formula; system; method; remark; shortest Ni-Si bond distance [angstrom]; longest Ni–Si bond length [angstrom]; Ni(surface)-Br(adsorbate) bond distance [angstrom]
bare Pnma-NiSi(010) (shortest cell edge along b); "surface Ni atom (bonded to 4 Si, and to Br of the adsorbate; 0.2 Å above the adsorbate-free surface's top heavy atom) beside intact adsorbed HBr, areal coverage of 0.89 per square nanometer"; r²SCAN+rVV10; "the thin slab distorts; the surface is metastable, as it has a lower form; at best metastable, as a reacted form is lower"; 2.23; 2.36; 2.58